trigonal MoSe2Te2W (P3m1, #156) by rVV10 → frequency of the lowest Γ-point optical mode (negative values denote imaginary frequencies) 22.34 cm-1